Calculated properties

With rev-vdW-DF2, we obtain for Ru(tmm)(CO)3 adsorbed on Al/Ru-terminated RuAl(110) (tmm: trimethylenemethane) (remark: a pose with a barely broken bond is lower; some starts fell apart, so it may be short-lived) a shortest Ru-Al distance (adsorbate Ru, surface Al) of 2.69 Å, a shortest Ru_ads–Ru_surf distance of 2.76 Å, a shortest C-Ru distance (adsorbate C, surface Ru) of 2.14 Å, a shortest C-Al distance (adsorbate C, surface Al) of 2.26 Å, a shortest O-Ru distance (adsorbate O, surface Ru) of 2.19 Å and a longest Ru-C bond length in the adsorbate of 2.25 Å.